Relaxed structures from a DFT study of S on Si's site at the Frank partial of interstitial type in Si (Fd-3m)

They can include metastable forms and reference structures, such as a clean host or a free molecule. Learned potentials proposed many of the starting structures, and made any amorphous part.

The defect in the dipole's cell (SSi623, charge +1, net moment 1 μB), relaxed in r2SCAN:
624
Lattice="20.0514 -20.3168 -0.0005 20.2121 20.3168 -0.0013 0 0 15.3992" pbc="T T T"
Si 25.362 -12.386 0.021
Si 18.647 -9.759 0.019
Si 14.114 -9.167 0.004
Si 20.897 -9.009 0.039
Si 14.134 -6.773 0.043
Si 25.558 6.784 0.04
Si 18.798 9.022 0.038
Si 25.581 9.176 0.002
Si 21.047 9.769 0.017
Si 14.338 12.405 0.021
Si 25.376 -10.041 0.058
Si 27.661 -9.509 0.101
Si 27.659 -7.124 0.116
Si 20.921 -6.658 0.078
Si 29.924 -6.54 0.128
Si 23.201 -5.968 0.098
Si 16.368 -5.899 0.067
Si 23.242 -3.593 0.136
Si 16.381 -3.518 0.117
Si 11.801 -2.813 0.12
Si 18.659 -2.737 0.127
Si 21.032 2.751 0.125
Si 27.889 2.824 0.112
Si 23.31 3.531 0.114
Si 16.449 3.607 0.138
Si 23.325 5.911 0.064
Si 16.493 5.983 0.099
Si 9.777 6.566 0.132
Si 18.772 6.671 0.077
Si 12.041 7.149 0.118
Si 12.038 9.532 0.101
Si 14.322 10.061 0.058
Si 29.941 -4.136 0.17
Si 25.53 -2.883 0.163
Si 18.708 -0.365 0.19
Si 20.983 0.378 0.188
Si 14.164 2.897 0.167
Si 9.759 4.168 0.177
Si 25.522 -0.463 0.271
Si 14.174 0.475 0.279
Si 11.914 -0.294 0.426
Si 27.782 0.313 0.415
Si 8.305 -1.341 1.476
Si 31.392 1.365 1.476
Si 6.018 -1.137 1.602
Si 33.667 1.129 1.646
Si 33.746 -1.124 1.682
Si 5.958 1.124 1.66
Si 3.849 1.957 1.745
Si 22.097 18.347 1.737
Si 19.758 -19.148 1.759
Si 17.564 -15.989 1.841
Si 6.392 -4.772 1.842
Si 8.509 -3.638 1.841
Si 35.855 -1.952 1.751
Si 37.824 1.989 1.754
Si 31.185 3.656 1.84
Si 33.306 4.771 1.837
Si 22.137 16.005 1.837
Si 19.951 19.158 1.758
Si 24.122 -16.059 1.873
Si 19.761 -15.2 1.858
Si 13.082 -13.215 1.863
Si 26.444 -13.248 1.946
Si 19.756 -12.869 1.901
Si 15.262 -12.233 1.889
Si 21.991 -12.141 1.921
Si 15.272 -9.875 1.925
Si 10.809 -9.581 1.89
Si 17.5 -9.018 1.947
Si 10.86 -7.201 1.887
Si 33.334 -4.723 1.899
Si 35.631 -4.251 1.875
Si 6.366 4.742 1.9
Si 28.838 7.201 1.881
Si 22.195 9.03 1.945
Si 28.89 9.581 1.886
Si 24.424 9.885 1.924
Si 17.706 12.161 1.917
Si 24.435 12.243 1.887
Si 19.944 12.88 1.898
Si 26.619 13.218 1.866
Si 13.251 13.266 1.943
Si 19.944 15.21 1.858
Si 28.74 -10.434 2.03
Si 22.011 -9.806 1.961
Si 24.287 -9.178 1.985
Si 31 -7.484 2.038
Si 24.307 -6.815 2.02
Si 17.518 -6.656 1.988
Si 26.588 -6.196 2.045
Si 12.978 -6.033 1.971
Si 19.78 -5.881 2.006
Si 12.968 -3.596 2.035
Si 19.812 -3.517 2.047
Si 15.227 -2.736 2.049
Si 24.464 2.747 2.044
Si 19.88 3.531 2.046
Si 26.724 3.608 2.03
Si 19.913 5.895 2.005
Si 26.716 6.043 1.967
Si 13.107 6.212 2.046
Si 22.175 6.668 1.985
Si 15.386 6.831 2.02
Si 8.695 7.503 2.041
Si 15.409 9.195 1.985
Si 17.684 9.824 1.958
Si 10.955 10.452 2.029
Si 26.623 -3.788 2.079
Si 28.902 -3.142 2.133
Si 22.1 -2.787 2.064
Si 22.125 -0.41 2.118
Si 17.568 0.424 2.122
Si 17.592 2.8 2.066
Si 10.792 3.159 2.137
Si 13.07 3.804 2.082
Si 15.303 -0.34 2.176
Si 24.392 0.353 2.169
Si 28.814 -0.704 2.418
Si 10.877 0.72 2.426
Si 8.828 -0.069 3.339
Si 30.865 0.081 3.333
Si 5.043 -1.93 3.549
Si 32.53 -1.588 3.591
Si 7.153 1.596 3.583
Si 34.661 1.944 3.575
Si 20.765 -18.341 3.691
Si 2.889 -1.16 3.652
Si 36.853 -1.146 3.673
Si 2.85 1.153 3.67
Si 36.81 1.165 3.656
Si 18.938 18.35 3.685
Si 20.834 -15.999 3.779
Si 23.051 -15.261 3.8
Si 16.467 -15.225 3.771
Si 16.43 -12.903 3.811
Si 23.079 -12.947 3.844
Si 18.644 -12.097 3.829
Si 11.956 -10.24 3.815
Si 9.711 -6.548 3.803
Si 5.188 -4.22 3.758
Si 9.732 -4.156 3.789
Si 32.245 -3.874 3.822
Si 7.446 3.882 3.822
Si 29.956 4.165 3.787
Si 34.511 4.232 3.756
Si 29.984 6.553 3.8
Si 32.121 7.71 3.793
Si 27.743 10.24 3.813
Si 21.055 12.109 3.827
Si 27.79 12.606 3.795
Si 23.267 12.917 3.809
Si 16.617 12.957 3.842
Si 23.232 15.238 3.768
Si 16.651 15.27 3.803
Si 18.867 16.009 3.778
Si 25.359 -12.39 3.871
Si 25.372 -10.046 3.908
Si 18.648 -9.757 3.869
Si 14.115 -9.167 3.853
Si 20.897 -9.008 3.889
Si 14.134 -6.774 3.892
Si 20.921 -6.657 3.928
Si 23.2 -5.969 3.948
Si 16.368 -5.899 3.917
Si 23.326 5.911 3.914
Si 16.493 5.984 3.949
Si 18.771 6.672 3.926
Si 25.56 6.785 3.889
Si 18.797 9.024 3.887
Si 25.581 9.176 3.851
Si 21.047 9.769 3.867
Si 14.321 10.061 3.907
Si 14.337 12.405 3.869
Si 27.657 -9.516 3.951
Si 27.652 -7.134 3.967
Si 29.915 -6.553 3.979
Si 29.932 -4.156 4.023
Si 23.242 -3.593 3.987
Si 16.381 -3.518 3.967
Si 25.528 -2.883 4.013
Si 11.801 -2.814 3.97
Si 18.659 -2.738 3.976
Si 18.708 -0.365 4.038
Si 20.983 0.379 4.036
Si 21.032 2.751 3.974
Si 27.889 2.825 3.965
Si 14.164 2.897 4.016
Si 23.31 3.531 3.962
Si 16.449 3.607 3.988
Si 9.758 4.168 4.027
Si 9.776 6.565 3.981
Si 12.04 7.147 3.968
Si 12.037 9.53 3.951
Si 25.515 -0.463 4.123
Si 14.174 0.475 4.128
Si 11.915 -0.295 4.275
Si 27.774 0.31 4.268
Si 8.305 -1.342 5.326
Si 31.386 1.354 5.323
Si 6.017 -1.138 5.452
Si 33.74 -1.112 5.515
Si 5.951 1.124 5.513
Si 33.67 1.148 5.474
Si 19.748 -19.148 5.609
Si 35.846 -1.949 5.593
Si 3.84 1.956 5.6
Si 37.814 1.982 5.59
Si 22.095 18.347 5.586
Si 19.948 19.158 5.605
Si 24.119 -16.061 5.722
Si 17.563 -15.993 5.689
Si 19.757 -15.201 5.708
Si 13.079 -13.21 5.719
Si 19.754 -12.87 5.75
Si 15.261 -12.231 5.739
Si 10.811 -9.584 5.742
Si 10.86 -7.203 5.739
Si 6.391 -4.773 5.692
Si 33.332 -4.732 5.748
Si 35.627 -4.248 5.721
Si 8.508 -3.639 5.691
Si 31.184 3.649 5.686
Si 6.364 4.741 5.75
Si 33.302 4.781 5.687
Si 28.836 7.208 5.735
Si 28.888 9.586 5.74
Si 24.435 12.243 5.737
Si 19.943 12.881 5.748
Si 26.619 13.216 5.716
Si 19.944 15.212 5.706
Si 22.137 16.005 5.687
Si 26.442 -13.25 5.796
Si 21.989 -12.143 5.771
Si 15.271 -9.873 5.776
Si 22.009 -9.807 5.811
Si 24.285 -9.18 5.835
Si 17.5 -9.018 5.797
Si 17.518 -6.656 5.838
Si 12.978 -6.035 5.821
Si 26.715 6.045 5.817
Si 22.176 6.669 5.835
Si 22.195 9.03 5.795
Si 15.408 9.196 5.835
Si 17.685 9.819 5.811
Si 24.424 9.886 5.774
Si 17.708 12.154 5.77
Si 13.251 13.26 5.795
Si 28.739 -10.436 5.88
Si 30.999 -7.489 5.888
Si 24.305 -6.817 5.87
Si 26.585 -6.199 5.895
Si 19.78 -5.881 5.856
Si 26.62 -3.792 5.929
Si 12.969 -3.597 5.885
Si 19.811 -3.517 5.897
Si 22.099 -2.786 5.914
Si 15.228 -2.736 5.899
Si 24.462 2.748 5.895
Si 17.592 2.8 5.915
Si 19.879 3.532 5.895
Si 26.72 3.609 5.879
Si 13.07 3.804 5.932
Si 19.913 5.896 5.855
Si 13.107 6.212 5.896
Si 15.386 6.832 5.871
Si 8.694 7.5 5.891
Si 10.953 10.448 5.88
Si 28.897 -3.148 5.981
Si 22.12 -0.41 5.969
Si 15.303 -0.34 6.025
Si 17.569 0.423 5.971
Si 24.384 0.354 6.019
Si 10.792 3.159 5.986
Si 28.807 -0.711 6.265
Si 10.879 0.72 6.275
Si 8.83 -0.07 7.187
Si 30.854 0.076 7.181
Si 5.041 -1.93 7.399
Si 32.527 -1.588 7.425
Si 7.158 1.596 7.428
Si 34.656 1.942 7.422
Si 20.746 -18.343 7.546
Si 2.886 -1.159 7.502
Si 36.852 -1.145 7.512
Si 2.836 1.154 7.525
Si 36.806 1.166 7.502
Si 18.937 18.351 7.533
Si 20.832 -16.001 7.628
Si 23.05 -15.262 7.65
Si 16.465 -15.225 7.618
Si 5.187 -4.22 7.608
Si 9.732 -4.156 7.639
Si 29.955 4.165 7.63
Si 34.51 4.23 7.602
Si 32.12 7.709 7.65
Si 27.79 12.607 7.646
Si 23.231 15.239 7.618
Si 16.651 15.27 7.646
Si 18.866 16.009 7.626
Si 16.429 -12.904 7.66
Si 23.078 -12.948 7.693
Si 25.358 -12.39 7.721
Si 18.643 -12.098 7.678
Si 11.956 -10.241 7.671
Si 18.648 -9.757 7.719
Si 14.114 -9.168 7.705
Si 20.897 -9.008 7.739
Si 14.134 -6.775 7.744
Si 9.712 -6.548 7.654
Si 32.245 -3.874 7.668
Si 7.447 3.882 7.671
Si 29.984 6.553 7.651
Si 25.559 6.785 7.739
Si 18.797 9.024 7.74
Si 25.581 9.177 7.702
Si 21.047 9.769 7.717
Si 27.743 10.242 7.667
Si 21.054 12.11 7.676
Si 14.336 12.406 7.722
Si 23.267 12.917 7.659
Si 16.617 12.958 7.692
Si 25.372 -10.047 7.758
Si 27.656 -9.517 7.801
Si 27.651 -7.134 7.816
Si 20.921 -6.658 7.778
Si 29.915 -6.554 7.828
Si 23.2 -5.969 7.798
Si 16.368 -5.9 7.767
Si 23.241 -3.593 7.837
Si 16.381 -3.519 7.817
Si 11.801 -2.814 7.82
Si 18.659 -2.738 7.826
Si 21.031 2.751 7.824
Si 27.886 2.824 7.813
Si 23.308 3.531 7.812
Si 16.45 3.607 7.838
Si 23.325 5.911 7.764
Si 16.493 5.983 7.798
Si 9.777 6.565 7.831
Si 18.771 6.672 7.778
Si 12.04 7.147 7.818
Si 12.037 9.53 7.801
Si 14.32 10.062 7.759
Si 29.933 -4.157 7.871
Si 25.527 -2.883 7.863
Si 18.707 -0.365 7.889
Si 20.98 0.379 7.886
Si 14.164 2.897 7.866
Si 9.759 4.168 7.877
Si 25.509 -0.461 7.971
Si 14.175 0.474 7.978
Si 11.915 -0.295 8.125
Si 27.766 0.309 8.111
Si 8.306 -1.341 9.174
Si 31.374 1.358 9.163
Si 6.019 -1.138 9.3
Si 33.744 -1.124 9.344
Si 33.652 1.13 9.311
Si 35.853 -1.951 9.433
Si 5.958 1.124 9.358
Si 3.849 1.957 9.441
Si 37.784 1.987 9.445
Si 22.094 18.349 9.436
Si 19.728 -19.146 9.47
Si 17.56 -15.99 9.537
Si 6.392 -4.772 9.541
Si 8.509 -3.638 9.54
Si 31.18 3.652 9.534
Si 33.302 4.769 9.535
Si 22.135 16.007 9.538
Si 19.946 19.159 9.453
Si 24.121 -16.06 9.571
Si 19.758 -15.203 9.558
Si 13.082 -13.217 9.574
Si 26.444 -13.248 9.645
Si 19.753 -12.871 9.599
Si 15.261 -12.234 9.59
Si 21.989 -12.143 9.621
Si 15.271 -9.876 9.628
Si 10.81 -9.582 9.594
Si 17.499 -9.019 9.648
Si 10.861 -7.201 9.59
Si 33.334 -4.72 9.599
Si 35.631 -4.249 9.567
Si 6.365 4.742 9.599
Si 28.835 7.204 9.586
Si 22.196 9.03 9.645
Si 28.889 9.583 9.592
Si 24.424 9.885 9.624
Si 17.706 12.162 9.623
Si 24.435 12.243 9.587
Si 19.943 12.882 9.598
Si 26.619 13.218 9.566
Si 13.25 13.268 9.647
Si 19.942 15.212 9.555
Si 28.74 -10.434 9.73
Si 22.009 -9.807 9.661
Si 24.285 -9.179 9.685
Si 31 -7.486 9.737
Si 24.306 -6.816 9.72
Si 17.517 -6.657 9.688
Si 26.587 -6.197 9.744
Si 12.978 -6.033 9.672
Si 19.779 -5.882 9.707
Si 12.969 -3.596 9.735
Si 19.81 -3.518 9.747
Si 15.228 -2.736 9.749
Si 24.459 2.747 9.743
Si 19.88 3.531 9.746
Si 26.717 3.608 9.726
Si 19.913 5.895 9.705
Si 26.714 6.043 9.667
Si 13.107 6.212 9.746
Si 22.175 6.668 9.685
Si 15.387 6.831 9.72
Si 8.695 7.502 9.741
Si 15.409 9.195 9.685
Si 17.684 9.825 9.663
Si 10.955 10.45 9.73
Si 26.62 -3.789 9.779
Si 28.9 -3.146 9.828
Si 22.098 -2.787 9.765
Si 22.118 -0.411 9.819
Si 17.569 0.423 9.822
Si 17.592 2.8 9.765
Si 10.793 3.159 9.836
Si 13.07 3.804 9.782
Si 15.303 -0.339 9.876
Si 24.381 0.353 9.868
Si 28.797 -0.708 10.109
Si 10.879 0.72 10.125
Si 8.83 -0.07 11.037
Si 30.86 0.08 11.021
Si 5.044 -1.93 11.247
Si 34.655 1.924 11.242
Si 32.541 -1.556 11.269
Si 2.89 -1.159 11.35
Si 7.157 1.596 11.278
Si 20.769 -18.34 11.383
Si 36.861 -1.155 11.352
Si 2.853 1.153 11.366
Si 36.808 1.151 11.378
Si 18.948 18.347 11.386
Si 20.838 -15.998 11.477
Si 23.054 -15.259 11.499
Si 16.465 -15.242 11.472
Si 16.423 -12.915 11.511
Si 23.082 -12.945 11.543
Si 18.639 -12.105 11.528
Si 11.955 -10.241 11.521
Si 9.71 -6.545 11.503
Si 5.188 -4.22 11.457
Si 9.732 -4.154 11.488
Si 32.259 -3.853 11.529
Si 7.447 3.883 11.521
Si 29.948 4.158 11.476
Si 34.499 4.212 11.46
Si 29.98 6.548 11.503
Si 32.116 7.709 11.498
Si 27.741 10.243 11.516
Si 21.055 12.109 11.525
Si 27.789 12.608 11.496
Si 23.268 12.917 11.508
Si 16.615 12.97 11.548
Si 23.232 15.239 11.467
Si 16.645 15.288 11.504
Si 18.867 16.007 11.478
Si 25.362 -12.386 11.571
Si 25.376 -10.042 11.608
Si 18.645 -9.762 11.569
Si 14.113 -9.167 11.555
Si 20.895 -9.011 11.589
Si 14.134 -6.774 11.593
Si 20.92 -6.66 11.628
Si 23.199 -5.969 11.648
Si 16.368 -5.899 11.617
Si 23.325 5.91 11.614
Si 16.493 5.983 11.648
Si 18.772 6.671 11.627
Si 25.558 6.784 11.589
Si 18.798 9.022 11.588
Si 25.581 9.176 11.551
Si 21.047 9.769 11.567
Si 14.322 10.061 11.608
Si 14.338 12.405 11.569
Si 27.661 -9.51 11.651
Si 27.658 -7.125 11.666
Si 29.924 -6.542 11.676
Si 29.942 -4.14 11.721
Si 23.241 -3.594 11.687
Si 16.381 -3.518 11.667
Si 25.527 -2.882 11.712
Si 11.801 -2.813 11.67
Si 18.659 -2.738 11.676
Si 18.707 -0.365 11.74
Si 20.982 0.378 11.738
Si 21.032 2.75 11.675
Si 27.883 2.829 11.662
Si 14.164 2.897 11.716
Si 23.309 3.531 11.663
Si 16.45 3.606 11.688
Si 9.759 4.168 11.727
Si 9.777 6.566 11.681
Si 12.041 7.148 11.668
Si 12.038 9.531 11.651
Si 25.509 -0.462 11.818
Si 14.175 0.475 11.828
Si 11.915 -0.294 11.975
Si 27.768 0.32 11.957
Si 8.305 -1.341 13.025
Si 31.39 1.334 13
Si 6.018 -1.137 13.151
Si 33.724 -1.107 13.211
Si 5.957 1.125 13.209
S 33.706 1.147 13.181
Si 19.77 -19.149 13.305
Si 35.861 -1.902 13.293
Si 3.848 1.958 13.293
Si 37.84 1.988 13.285
Si 22.101 18.346 13.285
Si 19.956 19.157 13.304
Si 24.122 -16.059 13.421
Si 17.572 -15.99 13.389
Si 19.767 -15.2 13.407
Si 13.083 -13.209 13.421
Si 19.757 -12.869 13.449
Si 15.263 -12.233 13.439
Si 10.807 -9.578 13.441
Si 10.86 -7.199 13.438
Si 6.392 -4.772 13.391
Si 33.334 -4.728 13.448
Si 35.616 -4.214 13.421
Si 8.508 -3.638 13.39
Si 31.197 3.643 13.366
Si 6.366 4.743 13.449
Si 33.304 4.772 13.386
Si 28.832 7.208 13.435
Si 28.889 9.586 13.44
Si 24.435 12.243 13.437
Si 19.944 12.879 13.447
Si 26.619 13.218 13.416
Si 19.945 15.21 13.405
Si 22.139 16.004 13.387
Si 26.445 -13.247 13.495
Si 21.992 -12.14 13.47
Si 15.271 -9.874 13.476
Si 22.012 -9.805 13.511
Si 24.289 -9.175 13.535
Si 17.5 -9.019 13.497
Si 17.518 -6.656 13.538
Si 12.978 -6.031 13.521
Si 26.714 6.043 13.517
Si 22.175 6.668 13.535
Si 22.195 9.03 13.495
Si 15.409 9.194 13.534
Si 17.684 9.821 13.51
Si 24.424 9.885 13.473
Si 17.708 12.157 13.469
Si 13.254 13.261 13.494
Si 28.741 -10.432 13.579
Si 31.001 -7.481 13.587
Si 24.311 -6.811 13.569
Si 26.593 -6.189 13.594
Si 19.779 -5.882 13.556
Si 26.629 -3.78 13.628
Si 12.969 -3.595 13.585
Si 19.811 -3.518 13.597
Si 22.098 -2.787 13.614
Si 15.228 -2.735 13.599
Si 24.462 2.747 13.595
Si 17.593 2.8 13.615
Si 19.88 3.531 13.596
Si 26.719 3.608 13.58
Si 13.07 3.804 13.632
Si 19.913 5.895 13.555
Si 13.107 6.212 13.596
Si 15.387 6.83 13.57
Si 8.696 7.504 13.591
Si 10.956 10.453 13.579
Si 28.91 -3.126 13.676
Si 22.122 -0.411 13.67
Si 15.303 -0.339 13.726
Si 17.569 0.423 13.672
Si 24.388 0.352 13.72
Si 10.792 3.159 13.686
Si 28.824 -0.678 13.946
Si 10.879 0.72 13.975
Si 8.83 -0.069 14.887
Si 30.879 0.097 14.886
Si 5.043 -1.93 15.098
Si 32.541 -1.56 15.15
Si 7.157 1.596 15.129
Si 20.768 -18.34 15.239
Si 2.889 -1.159 15.202
Si 36.87 -1.159 15.232
Si 36.879 1.144 15.199
Si 2.853 1.154 15.219
Si 34.751 1.931 15.223
Si 18.955 18.342 15.233
Si 20.838 -15.998 15.329
Si 23.055 -15.259 15.349
Si 16.47 -15.233 15.316
Si 5.189 -4.22 15.307
Si 9.732 -4.154 15.338
Si 29.966 4.146 15.327
Si 34.512 4.214 15.297
Si 29.986 6.544 15.342
Si 32.116 7.711 15.346
Si 27.789 12.608 15.345
Si 23.233 15.238 15.318
Si 16.646 15.286 15.344
Si 18.87 16.003 15.326
Si 16.428 -12.909 15.36
Si 23.082 -12.944 15.393
Si 18.644 -12.101 15.378
Si 11.955 -10.239 15.364
Si 9.71 -6.545 15.353
Si 32.259 -3.86 15.361
Si 7.447 3.883 15.371
Si 27.741 10.243 15.365
Si 21.055 12.109 15.376
Si 23.268 12.916 15.358
Si 16.615 12.969 15.386
